DFT results

When reacted ClF3 (split into ClF2 (on Ru) and F (on Ru)) on Ru(0001), with a full layer of H in fcc hollows (coverage 0.99 per nm²) is calculated with r2SCAN on r2SCAN+rVV10 geometries (remark: other products may be lower), the work function with the adsorbate is 5.74 eV. When reacted Si(OEt)4 (split into C6H15O3Si (on Al and Ru) and C2H5O (on Al and Ru)) on clean RuAl(110) (surface concentration Γ = 1.00 nm⁻²) is calculated with r2SCAN on r2SCAN+rVV10 geometries (remark: other products may be lower), the work function with the adsorbate is 3.30 eV. We ran r2SCAN on r2SCAN+rVV10 geometries on adsorbed atomic O on 0.25 ML O(fcc)/Ir(111)-(2×2) (surface concentration Γ = 0.98 nm⁻²) and found that its work function with the adsorbate is 5.88 eV. We ran r2SCAN on r2SCAN+rVV10 geometries on reacted SiH2I2 (split into Si (on Mo), 2 × H (on Mo) and 2 × I (on Mo)) on pristine molybdenum (110) substrate (surface concentration Γ = 0.89 nm⁻²) (remark: other products may be lower) and found that its work function with the adsorbate is 4.33 eV. We ran r2SCAN on r2SCAN+rVV10 geometries on reacted AlHMe2 (split into CH3Al (on Co and Si), H (on Co and Si) and CH3 (on Si)) on bare CoSi2(111), ending in a Si-Co-Si trilayer (coverage 0.91 per nm²) (remark: other products may be lower) and found that its work function with the adsorbate is 4.85 eV. When reacted NF3 (split into N (on Si and Ti), F (on Si) and 2 × F (on Ti)) on clean C54-TiSi2(001) (surface concentration Γ = 0.64 nm⁻²) is calculated with r2SCAN on r2SCAN+rVV10 geometries (remark: the thin slab distorts; the surface is metastable, as it has a lower form; other products may be lower), the work function with the adsorbate is 4.48 eV. When reacted SOCl2 (split into OS (on Ni and Si) and 2 × Cl (on Si)) on bare (010) surface of NiSi (space group Pnma, b < a and b < c) (surface concentration Γ = 0.89 nm⁻²) is calculated with r2SCAN on r2SCAN+rVV10 geometries (remark: the thin slab distorts; the surface is metastable, as it has a lower form; other products may be lower), the work function with the adsorbate is 5.22 eV. When reacted Me2S2 (split into 2 × CH3S (on Cu)) on pristine copper (111) substrate (surface concentration Γ = 1.14 nm⁻²) is calculated with r2SCAN on r2SCAN+rVV10 geometries (remark: other products may be lower), the work function with the adsorbate is 4.18 eV.